Simulation summary

| formula | symmetry | system | functional | work function [eV] |
|---|---|---|---|---|
| CrB-type YGe | Cmcm | (110) surface, 3.9 Å film | GGA-PBEsol | 2.75 |
| CoPt2Ni | Pmm2, orthorhombic | (1 1 0)-oriented surface, d_slab = 4.3 Å | HSEsol | 5.19 |
| LaPb | I4_1/amd, tetragonal | (0 0 1)-oriented surface, d_slab = 22.1 Å | r2SCAN+SOC | 2.85 |
| HfAuN | Pmmn, orthorhombic | (1 0 0)-oriented surface, d_slab = 9.2 Å | r²SCAN | 3.87 |